Sn₂Hf₅N₄ (space group P6₃/mmc, No. 194); r²SCAN; magnetization M: 0.0 Bohr magnetons per atom